Simulation summary

SCAN+rVV10 gives monoclinic Ga2InP2As [Cm, monoclinic] an E_f of -0.4 eV/atom.
DFT (r2SCAN) predicts that Cd3Zn2Al [Cmmm] has an E_f of 0.1 eV/atom.
DFT (PBEsol) predicts that MnCrAl [P4/nmm] has an E_f of -0.2 eV/atom.
PET-OMAD-S (machine-learned potential) gives Rb3BiSe4 [I-43m] an E_f of -0.7 eV/atom.
DFT (r2SCAN) predicts that BaFeTeO6 [P312] has an E_f of -1.8 eV/atom.
DFT (r2SCAN) gives Ti5NbRh2 [P-4m2] an E_f of -0.4 eV/atom.
PET-OMat-S (machine-learned potential) predicts that LaCu2P2 [I4/mmm] has an E_f of -0.7 eV/atom.
hybrid DFT (HSE06) predicts that trigonal Ir3ZrY2 [P-3m1, trigonal] has an E_f of -0.9 eV/atom.
MACE-MPA-0+D3(BJ) (machine-learned potential) predicts that NaBGeO4 [I-4] has an E_f of -2.2 eV/atom.
PET-OMat-S (machine-learned potential) gives orthorhombic Ni5Sb [Cmmm, orthorhombic] an E_f of -0.1 eV/atom.
DFT-LDA gives trigonal IrBaSiO6 [P312, trigonal] (remark: doubtful) an E_f of -2.3 eV/atom.
GAM predicts that monoclinic HgCd2ZnSe4 [Cm, monoclinic] has an E_f of -0.4 eV/atom.